Computed values

| crystal | space group | functional | plasma energy ħω_p [eV] | r.m.s. Fermi speed [×10⁵ m/s] | resistivity–mean free path product (ρλ) [×10⁻¹⁶ Ω m²] | lowest plasma frequency ω$_{p}$ [eV] | largest intraband plasma frequency [eV] | ρ$_{0λ}$ along the best axis [×10⁻¹⁶ Ω m²] |
|---|---|---|---|---|---|---|---|---|
| VMn$_{6}$Ge | P4/mmm | DFT-r2SCAN | 3.61 | 3.15 | 13.3 | 3.55 | 3.72 | 13.1 |
| Sb$_{4}$As$_{2}$Se$_{3}$ | C2/m | r2SCAN+rVV10 | 0.82 | 4.15 | 343 | 0.40 | 1.28 | 157 |